Computed values

According to PBE0-D3(BJ)//ωB97X-D3(BJ), the reactant complex of the gas-phase insertion Ru(CH3)Cp(CO)2 + SiH2 → Ru(SiH2CH3)Cp(CO)2 (singlet) (remark: not checked against measurements) has a H(298 K) − ΣH(free reactants, 298 K) of -73.8 kJ mol⁻¹.

According to r2SCAN-D4//ωB97X-D3(BJ), the product complex of the gas-phase ligand exchange Nb(CH3)3Cl2 + AlH3 → NbH(CH3)2Cl2 + AlH2(CH3) (singlet) (remark: not checked against measurements) has a H(298 K) − ΣH(free reactants, 298 K) of -131.7 kJ mol⁻¹.

At the r2SCAN-D4//ωB97X-D3(BJ) (ωB97X-V for some structures) level, the pre-reaction complex of the gas-phase oxidative addition Ru(C$_6$H$_6$) + HI → RuH(C$_6$H$_6$)I (triplet) (remark: not checked against measurements) shows a H(298 K) − ΣH(free reactants, 298 K) of -90.6 kJ mol⁻¹.

At the r2SCAN-D4//ωB97X-D3(BJ) level, the pre-reactive complex for gas-phase ligand exchange between MoO₂I₂ and AlCl₃ to form MoO₂ClI and AlCl₂I (singlet) (remark: not checked against measurements) shows a H(298 K) − ΣH(free reactants, 298 K) of -98.8 kJ mol⁻¹.

At the ωB97M-V//ωB97X-D3(BJ) level, the pre-reactive complex in the gas-phase reaction of Si(OCH$_3$)$_3$(CH$_2$CH$_2$CH$_3$) with Si(CH$_3$)(OSiH$_3$)$_3$ to give Si(CH$_3$)(OCH$_3$)$_2$(CH$_2$CH$_2$CH$_3$) and Si(OCH$_3$)(OSiH$_3$)$_3$ (singlet; second reactant: a molecular model of a methyl; surface modeled: a low-k organosilicate) (remark: not checked against measurements) shows a H(298 K) − ΣH(free reactants, 298 K) of -32.3 kJ mol⁻¹.

At the PW6B95-D3(BJ)//ωB97X-D3(BJ) level, the reactant complex of the gas-phase protolysis Ir(MeCp)(cod) + HCOOH → Ir(HCOO)(cod) + MeCpH (singlet; MeCpH: 1-methylcyclopentadiene, cod: 1,5-cyclooctadiene) (remark: not checked against measurements) shows a H(298 K) − ΣH(free reactants, 298 K) of -35.6 kJ mol⁻¹.

According to PW6B95-D3(BJ)//ωB97X-D3(BJ), the product complex for the gas-phase ligand-exchange reaction MoO$_2$Br$_2$ + SiH(CH$_3$)$_3$ → MoH(O)$_2$Br + SiBr(CH$_3$)$_3$ (singlet) (remark: not checked against measurements) has a H(298 K) − ΣH(free reactants, 298 K) of -0.6 kJ mol⁻¹.

At the ωB97M-V//ωB97X-D3(BJ) level, the product complex (PC) for the abstraction SiH$_3$N(CH$_3$)$_2$(g) + O(g) → SiH$_2$N(CH$_3$)$_2$(g) + OH(g) (triplet) (remark: not checked against measurements) shows a H(298 K) − ΣH(free reactants, 298 K) of -71.5 kJ mol⁻¹.

According to r2SCAN-D4//ωB97X-D3(BJ), the product complex of the gas-phase protolysis Ir(MeCp)(cod) + HI → Ir(cod)I + MeCpH (singlet; MeCpH: 1-methylcyclopentadiene, cod: 1,5-cyclooctadiene) (remark: not checked against measurements) has a H(298 K) − ΣH(free reactants, 298 K) of -53.3 kJ mol⁻¹.

At the r2SCAN-D4//ωB97X-D3(BJ) level, the pre-reaction complex of the gas-phase oxidative addition Rh(CH$_2$CHCH$_2$)(CO) + NH$_3$ → RhH(CH$_2$CHCH$_2$)(NH$_2$)(CO) (singlet) (remark: not checked against measurements) shows a H(298 K) − ΣH(free reactants, 298 K) of -123.5 kJ mol⁻¹.

At the r2SCAN-D4//ωB97X-D3(BJ) (ωB97X-V for some structures) level, the product complex for the gas-phase ligand-exchange reaction WCl$_5$ + Zn(C$_2$H$_5$)$_2$ → W(C$_2$H$_5$)Cl$_4$ + Zn(C$_2$H$_5$)Cl (doublet) (remark: not checked against measurements; strong spin-orbit coupling is left out) shows a H(298 K) − ΣH(free reactants, 298 K) of -147.0 kJ mol⁻¹.

At the PBE0-D3(BJ)//ωB97X-D3(BJ) level, the entrance-channel complex of the gas-phase WO$_2$Cl$_2$ + HCOOH → WO$_2$(HCOO)Cl + HCl protolysis (singlet) (remark: not checked against measurements) shows a H(298 K) − ΣH(free reactants, 298 K) of -61.5 kJ mol⁻¹.

According to r2SCAN-D4//ωB97X-D3(BJ), the reactant complex of the gas-phase oxidative addition RhCl(PF3)2 + CH4 → RhH(CH3)Cl(PF3)2 (singlet) (remark: not checked against measurements) has a H(298 K) − ΣH(free reactants, 298 K) of -43.1 kJ mol⁻¹.

At the PBE0-D3(BJ)//ωB97X-D3(BJ) level, the product complex of the gas-phase ligand exchange VOCl3 + AlH3 → VH(O)Cl2 + AlH2Cl (singlet) (remark: not checked against measurements) shows a H(298 K) − ΣH(free reactants, 298 K) of -164.6 kJ mol⁻¹.

At the ωB97M-V//ωB97X-D3(BJ) (ωB97X-V for some structures) level, the reactant complex of the gas-phase oxidative addition Ni(CO)3 + CH3CH2I → Ni(C2H5)I(CO)3 (singlet) (remark: not checked against measurements) shows a H(298 K) − ΣH(free reactants, 298 K) of -41.2 kJ mol⁻¹.

At the r2SCAN-D4//ωB97X-D3(BJ) level, the reactant complex of the gas-phase reaction MoO2Br2 + HOSiH2OSiH2OH → MoO(OSiH2OSiH2OH)(OH)Br2 (singlet; path: proton relay through the neighboring OH; second reactant: a molecular model of a pair of neighbouring silanols; surface modeled: silica) (remark: not checked against measurements) shows a H(298 K) − ΣH(free reactants, 298 K) of -46.3 kJ mol⁻¹.

At the PBE0-D3(BJ)//ωB97X-D3(BJ) level, the reactant complex of the gas-phase ligand exchange Co(CH2CHCH2)(CO)3 + BH3 → CoH(CO)3 + BH2CH2CHCH2 (singlet) (remark: not checked against measurements) shows a H(298 K) − ΣH(free reactants, 298 K) of -69.6 kJ mol⁻¹.

At the PBE0-D3(BJ)//ωB97X-D3(BJ) level, the product-side complex in the gas-phase protolytic ligand exchange Rh(CH$_2$CHCH$_2$)(CO)$_2$ + CH$_3$OH → Rh(CH$_3$O)(CO)$_2$ + CH$_3$CHCH$_2$ (singlet) (remark: not checked against measurements) shows a H(298 K) − ΣH(free reactants, 298 K) of 6.9 kJ mol⁻¹.

According to r2SCAN-D4//ωB97X-D3(BJ), the reactant complex of the gas-phase reaction Ru(tmm)(CO)2 + Si(OH)(NH2)3 → RuH(OSi(NH2)3)(tmm)(CO)2 (singlet; second reactant: a molecular model of a silanol on nitride; surface modeled: silicon nitride; tmm: trimethylenemethane) (remark: not checked against measurements) has a H(298 K) − ΣH(free reactants, 298 K) of -131.3 kJ mol⁻¹.

At the PBE0-D3(BJ)//ωB97X-D3(BJ) level, an intermediate of the gas-phase ligand exchange Ti(CH3CH(CH3)O)4 + AlH3 → TiH(CH3CH(CH3)O)3 + AlH2(CH3CH(CH3)O) (singlet, with both the old and the new bonds) (remark: not checked against measurements) shows a H(298 K) − ΣH(free reactants, 298 K) of -146.2 kJ mol⁻¹.

At the ωB97M-V//ωB97X-D3(BJ) level, the product complex for the gas-phase ligand-exchange reaction Co(CH$_2$CHCH$_2$)(CO)$_3$ + AlH$_3$ → CoH(CO)$_3$ + AlH$_2$(CH$_2$CHCH$_2$) (singlet) (remark: not checked against measurements) shows a H(298 K) − ΣH(free reactants, 298 K) of -103.9 kJ mol⁻¹.

According to ωB97M-V//ωB97X-D3(BJ), the product complex of the gas-phase reaction CoCp(CO)2 + Si(NH2)4 → Co(NHSi(NH2)3)(CO)2 + CpH (singlet; second reactant: a molecular model of an amino group; surface modeled: silicon nitride) (remark: not checked against measurements) has a H(298 K) − ΣH(free reactants, 298 K) of 84.3 kJ mol⁻¹.

At the r2SCAN-D4//ωB97X-D3(BJ) level, the post-reactive complex for Al(CH$_3$)$_3$ + Si(NH$_2$)(OSiH$_3$)$_3$ → Al(CH$_3$)$_2$(NH$_2$) + Si(CH$_3$)(OSiH$_3$)$_3$ (gas phase) (singlet; second reactant: a molecular model of an amino group on oxide; surface modeled: silicon oxynitride) (remark: not checked against measurements) shows a H(298 K) − ΣH(free reactants, 298 K) of -125.2 kJ mol⁻¹.

According to r2SCAN-D4//ωB97X-D3(BJ), the reactant complex of the gas-phase reaction HfCpCl3 + Si(OH)(CH3)(OSiH3)2 → Hf(OSi(CH3)(OSiH3)2)Cl3 + CpH (singlet; second reactant: a molecular model of a silanol beside a methyl; surface modeled: a low-k organosilicate) (remark: not checked against measurements) has a H(298 K) − ΣH(free reactants, 298 K) of -54.4 kJ mol⁻¹.

According to PBE0-D3(BJ)//ωB97X-D3(BJ), the reactant complex of the gas-phase reaction MoOCl4 + Si(OCH3)(OSiH3)3 → MoO(OSi(OSiH3)3)Cl3 + CH3Cl (singlet; second reactant: a molecular model of a methoxy group; surface modeled: silica) (remark: not checked against measurements) has a H(298 K) − ΣH(free reactants, 298 K) of -56.4 kJ mol⁻¹.

At the r2SCAN-D4//ωB97X-D3(BJ) level, the product complex of the gas-phase reaction Hf(CH3O)(MeCp)2(CH3) + Si(NH2)4 → Hf(NHSi(NH2)3)(CH3O)(MeCp)(CH3) + MeCpH (singlet; second reactant: a molecular model of an amino group; surface modeled: silicon nitride; MeCpH: 1-methylcyclopentadiene) (remark: not checked against measurements) shows a H(298 K) − ΣH(free reactants, 298 K) of 4.1 kJ mol⁻¹.

According to PBE0-D3(BJ)//ωB97X-D3(BJ), the product complex of the gas-phase protolysis CoCp(CO)2 + HCOOH → Co(HCOO)(CO)2 + CpH (singlet) (remark: not checked against measurements) has a H(298 K) − ΣH(free reactants, 298 K) of 62.3 kJ mol⁻¹.

According to ωB97M-V//ωB97X-D3(BJ), the pre-reactive complex for Al(CH$_3$)$_3$ + Si(OCH$_3$)(OSiH$_3$)$_3$ → Al(OSi(OSiH$_3$)$_3$)(CH$_3$)$_2$ + C$_2$H$_6$ (gas phase) (singlet; second reactant: a molecular model of a methoxy group; surface modeled: silica) (remark: not checked against measurements) has a H(298 K) − ΣH(free reactants, 298 K) of -79.2 kJ mol⁻¹.

According to ωB97M-V//ωB97X-D3(BJ), the product complex of the gas-phase reaction SiCl3(CH2CH2CH3) + Si(NH2)3 → SiCl2(CH2CH2CH3) + SiCl(NH2)3 (doublet; second reactant: a molecular model of a K centre, which is a threefold Si with an unpaired electron; surface modeled: silicon nitride) (remark: not checked against measurements) has a H(298 K) − ΣH(free reactants, 298 K) of -56.9 kJ mol⁻¹.

According to r2SCAN-D4//ωB97X-D3(BJ), the reactant complex of the gas-phase reaction Al(CH3CH(CH3)O)(CH3)2 + cyclo[CH2SiH2CH2SiH2] → Al(CH2SiH2CH2SiH2CH3)(CH3CH(CH3)O)(CH3) (singlet; second reactant: a molecular model of a carbosilane ring of two Si; surface modeled: a low-k organosilicate) (remark: not checked against measurements) has a H(298 K) − ΣH(free reactants, 298 K) of -28.7 kJ mol⁻¹.

According to PBE0-D3(BJ)//ωB97X-D3(BJ), the product complex for the gas-phase ligand-exchange reaction GaF$_3$ + Al(CH$_3$)$_2$Cl → GaClF$_2$ + Al(CH$_3$)$_2$F (singlet) (remark: not checked against measurements) has a H(298 K) − ΣH(free reactants, 298 K) of -230.7 kJ mol⁻¹.

At the PBE0-D3(BJ)//ωB97X-D3(BJ) level, the reactant complex of the gas-phase reaction Si(CH3)2(N(CH3)2)2 + C6H5OH → Si(CH3)2(OC6H5)(N(CH3)2) + HN(CH3)2 (singlet; second reactant: a molecular model of a phenolic hydroxyl; surface modeled: an oxidised carbon mask, or a resist) (remark: not checked against measurements) shows a H(298 K) − ΣH(free reactants, 298 K) of -40.7 kJ mol⁻¹.